Calculated properties

Compound; Symmetry; System; Method; Remark; Result
Pd adatom defect on a suspended 1T-ZrSe2 monolayer; -; -; hybrid DFT (HSE06); such sites, shapes and spins missed their lab check; "distance from the Pd atom to its nearest neighbour, Se (charge +2) 2.47 Å; height of the Pd atom above the sheet's outer atomic plane (charge +2) 1.07 Å; Bader charge of the Pd atom (charge +2) 0.20 e; net spin moment (charge +1) 1 μB; distance from the Pd atom to its nearest neighbour, Se (charge +1) 2.48 Å; height of the Pd atom above the sheet's outer atomic plane (charge +1) 1.12 Å"
cristobalite-like germanium diselenide; I-42d; Pd replacing Ge; hybrid DFT (HSE06); -; "distance from the Pd atom to its nearest neighbour, Se (charge +2) 2.42 Å; displacement of the Pd atom from the lattice site (charge +2) 1.71 Å; distance from the Pd atom to its nearest neighbour, Se (charge 0) 2.39 Å; displacement of the Pd atom from the lattice site (charge 0) 0.53 Å; distance from the Pd atom to its nearest neighbour, Se (charge -1) 2.42 Å; displacement of the Pd atom from the lattice site (charge -1) 0.36 Å"